First-principles data

With MACE-MPA-0 (machine-learned potential), we obtain for TiWC2 (space group P31m) a volume of 11.4 Å³/atom.
Calculations on Zr incorporated on the Ti sublattice in Rh6Ti2B (space group Fm-3m) (on 1 of 8 sublattice sites) with SevenNet-0 (machine-learned potential) yield a substitution energy of -0.56 eV.
Calculations on SnCa3Se4 (space group P4/mmm) with PET-OMAD-S (machine-learned potential) yield a formation energy of -1.64 eV/atom.
Calculations on Pd2Pt8Rh (space group C2/m) with r2SCAN yield a lattice constant a of 14.16 Å, a lattice constant b of 3.911 Å, a lattice constant c of 6.200 Å, a density of 18.82 g/cm³, a mean distance to the nearest neighbour of 2.749 Å and a β of the conventional cell of 105.3 °.
Calculations on the (001) surface of Ag4Pt7 (space group C2/m) (t_film = 6.7 Å) with r2SCAN yield a mean distance to the nearest neighbour of 2.671 Å, a distance between the film's outermost nuclei of 5.851 Å and a shortest distance between two atoms of 2.626 Å.
With PET-OMat-S (machine-learned potential), we obtain for a neutral native W interstitial in W2HfC2 (space group R-3m) (supercell size: 35 atoms, reference: pure elements) a formation energy of 5.87 eV.
Calculations on Nb substituting for In in β-InSe (space group P63/mmc) (1 in 16) with rVV10 (remark: doubtful: the moment doesn't fit the electron count, so bands are partly filled on this k-mesh) yield a net spin moment of the cell of 1.778 μB and a largest spin moment on one atom of 1.012 μB.
Calculations on Ru4SeCl9Br2 (space group Pmm2) (far configuration) with HSE06+D3(BJ) yield a density of states within about 0.4 eV of the Fermi level of 0.263 states/eV per atom.